DFT results

With rVV10, we obtain for C4Br6 (space group No. 12) an orientationally averaged effective hole mass (harmonic average) of 1.430 mₑ.
With r2SCAN, we obtain for Li2O8IBr (space group No. 119) (remark: doubtful) an orientationally averaged effective hole mass (harmonic average) of 3.805 mₑ.
With WC, we obtain for GaAlPAs (space group P3m1) (-1.5% biaxial strain in the (0001) plane) an orientationally averaged effective hole mass (harmonic average) of 0.202 mₑ, a strain energy E_s of 5.378 meV/atom and a mean in-plane normal stress in the tension-positive convention of -2.766 GPa.
With TM, we obtain for Ba3SrFe2O9 (space group No. 164) (remark: doubtful) an orientationally averaged effective hole mass (harmonic average) of 2.056 mₑ.
Calculations on Mg2AgCl5 (space group No. 63) with LDA (remark: doubtful) yield an orientationally averaged effective hole mass (harmonic average) of 4.766 mₑ.
With LAK, we obtain for NaSrHfNbO6 (space group No. 216) (+3% biaxial strain in the (001) plane) (remark: doubtful) an orientationally averaged effective hole mass (harmonic average) of 1.591 mₑ.
With SCAN, we obtain for Sc3GaAl2N6 (space group No. 8) (-1.6% uniaxial strain along [001]) an orientationally averaged effective hole mass (harmonic average) of 0.608 mₑ, a strain energy E_s of 2.772 meV/atom and a uniaxial stress (tension positive) of -4.115 GPa.
Calculations on Be2CdZnSe4 (space group No. 121) with r2SCAN yield an orientationally averaged effective hole mass (harmonic average) of 0.348 mₑ.
With r2SCAN, we obtain for Ag2InAsTe4 (space group No. 82) an orientationally averaged effective hole mass (harmonic average) of 0.691 mₑ.
Calculations on C2H12Ga2N2 (space group No. 14) (at 2 GPa) with HSE06+D3(BJ) (remark: doubtful) yield an orientationally averaged effective hole mass (harmonic average) of 1.718 mₑ.
With PBEsol, we obtain for RbMnSb (space group No. 129) (remark: doubtful) an orientationally averaged effective hole mass (harmonic average) of 0.729 mₑ.
With PBEsol, we obtain for LaAgSeSO8 (space group No. 156) (remark: doubtful) an orientationally averaged effective hole mass (harmonic average) of 4.215 mₑ.
With PBEsol, we obtain for TlCaSbCl6 (space group No. 149) an orientationally averaged effective hole mass (harmonic average) of 1.405 mₑ.
With r2SCAN, we obtain for M'-YTaO4 (+3.6% shear strain between [010] and [001]) an orientationally averaged effective hole mass (harmonic average) of 1.902 mₑ, a strain energy E_s of 3.275 meV/atom and a shear stress τ of 2.368 GPa.
With r2SCAN, we obtain for Pb3CdS4 (space group No. 25) an orientationally averaged effective hole mass (harmonic average) of 0.147 mₑ.
With AK13, we obtain for Zn5HgTe6 (space group No. 1) (remark: doubtful) an orientationally averaged effective hole mass (harmonic average) of 0.405 mₑ.